{"compound": "a shorted capacitor of polar (Pca21) Hf0.5Zr0.5O2 (111) between Ir(111) electrodes", "system": "6 cation planes thick, ordered alloy, fcc Ir strained to fit the film, abrupt single-domain model, polarization counted from cubic fluorite, with 1/2 H added for each outermost cation at its top interface, polarized away from the top interface", "method": "PBEsol on r2SCAN+rVV10 geometries", "remark": "not checked against measurements; includes any change in the interface's reconstruction", "energy change from the stoichiometric interface, relative to H2 at 0 K, uncorrected [eV per H added]": -0.43}
{"compound": "MFM capacitor at 0 V (ferroelectric: Pca21 Hf0.5Zr0.5O2 (001), both electrodes: Si-terminated CoSi2 (001))", "system": "8 cation planes thick, ordered alloy, fluorite-type CoSi2 strained to fit the film, abrupt single-domain model, polarization counted from cubic fluorite, with 1/2 H added for each outermost cation at its top interface, polarized away from the top interface", "method": "r2SCAN+rVV10", "remark": "not checked against measurements; the electrode is strained by up to 5.1%; includes any change in the interface's reconstruction", "energy change from the stoichiometric interface, relative to H2 at 0 K, uncorrected [eV per H added]": -0.53}